First-principles data

With r2SCAN meta-GGA, we obtain for an O atom (bonded to 2 In, 1 Ga and 1 Zn; 2.77 Å from the defect) at an O vacancy holding one H (charge -1; as H on metal; the missing O was bonded to 1 In and 2 Ga; nearest metals Zn at 1.7 Å, In at 1.8 Å, In at 2.3 Å, In at 2.4 Å and Ga at 3.5 Å) in amorphous oxide with a metal composition of In:Ga:Zn = 4:1:1 (remark: not checked against measurements; a learned potential made the glass; metals trap two of the electrons, and in HSE06 such forms are almost never as stable as charge +1; without the cell's charged background, about 0.2 eV higher per unit of positive charge; with the core hole its sign may differ) an initial-state O 1s binding-energy shift (relative to its element's mean in the defect-free film) of 0.04 eV and an initial-state O 1s binding-energy shift (relative to the same atom without the defect) of 0.15 eV.
With rev-vdW-DF2, we obtain for Al(N(CH3)2)2Br* on Al-terminated Al3Ti(110) (remark: this method missed its lab check) an adsorption energy (negative if bound) of -2.87 eV and a formation energy (against Al(s), HBr(g), CH4(g), NH3(g) and H2(g)) of -0.67 eV.
Calculations on an isolated pair of neutral Ge and Bi atoms (lowest electronic state found, the interaction energy over the bare nuclei's repulsion) with scalar-relativistic r2SCAN (remark: not checked against measurements; lacks spin-orbit coupling, which matters here) yield a screening function (1.8 Å apart) of 0.000204, a screening function (2 Å apart) of -5.91e-06 and a screening function (2.2 Å apart) of -0.000104.
With optB88-vdW//rev-vdW-DF2, we obtain for the step in which adsorbed CH3C(O)NCH2 and adsorbed O react to give adsorbed CH3C(O)NCH and adsorbed OH on Ru(10-15) (remark: not checked against measurements) a reaction energy (each species adsorbed separately) of 0.42 eV.
Calculations on an overlayer of CH3C species on the ScSi(010) slab terminated by both Sc and Si atoms (bulk axes c < a < b) (surface cell area 1.16 nm²) with rev-vdW-DF2 yield a work function (3.4 per nm²) of 2.94 eV, a mean Bader charge per adsorbate (3.4 per nm²) of -1.66 e, a work function (4.3 per nm²) of 2.96 eV, a mean Bader charge per adsorbate (4.3 per nm²) of -1.71 e, a work function (5.2 per nm²) of 3.04 eV and a mean Bader charge per adsorbate (5.2 per nm²) of -1.68 e.
With rev-vdW-DF2, we obtain for the band of the antisymmetric Hf-O stretch of O bonded to two Hf (mixed with the skeletal bend at Hf bonded to seven O; one mode per cell) at the reacting site before the step (O)2HfCl2* + H2O → (O)2HfCl(OH)* + HCl (earlier: HfCl4 binds at O-H and loses Cl as HCl, then the grafted group loses Cl as HCl to another O-H) on hydroxylated monoclinic HfO2(-111), with 2.3 terminal OH and 2.3 bridging OH per nm² (1.3 nm² cell) a mean length of the stretching bonds of 1.926 Å.
Calculations on fluorine at the coincidence-lattice interface of iridium (111) with the (0001) face of β-phase Si3N4 (solute coverage 1 atom per 1.60 nm², 25:3 coincidence cell, 30° rotation, Si3N4 strained 3.2% and 3.2%) with RPBE (remark: the same calculation in r2SCAN missed its lab check; an idealized interface, with no sites tried inside the Si3N4; includes a transfer of charge that parted faces wouldn't have) yield a Rice-Wang change in the work of separation per solute atom (negative if embrittling) (solute on the Si3N4 fracture surface) of -2.41 eV.
With HSE06 on r2SCAN geometries, we obtain for an O atom (bonded to 1 In and 2 Ga at 1.82 to 2.20 Å) in amorphous oxide with a metal composition of In:Ga:Zn = 2:1:1 (defect-free, melt-quenched sample 4) (remark: such values missed their lab check; a learned potential made the glass; the sign means little, as η is near 1) a quadrupole coupling C_Q of ¹⁷O of 4.81 MHz.